{"formula": "Gd7Pd3", "sg": "No. 186", "xc": "r2SCAN", "450 nm reflectance [%]": 48, "550 nm reflectance [%]": 49, "633 nm reflectance [%]": 56, "650 nm reflectance [%]": 57}
{"formula": "Ga5Pt3Sr2", "sg": "No. 72", "xc": "r2SCAN", "450 nm reflectance [%]": 46, "550 nm reflectance [%]": 54, "633 nm reflectance [%]": 60, "650 nm reflectance [%]": 60}
{"formula": "In4Ti5Zn", "sg": "No. 123", "xc": "r2SCAN", "450 nm reflectance [%]": 46, "550 nm reflectance [%]": 49, "633 nm reflectance [%]": 50, "650 nm reflectance [%]": 50}
{"formula": "BiLa4S2Sb", "sg": "No. 10", "xc": "r²SCAN+rVV10", "450 nm reflectance [%]": 33, "550 nm reflectance [%]": 31, "633 nm reflectance [%]": 26, "650 nm reflectance [%]": 26}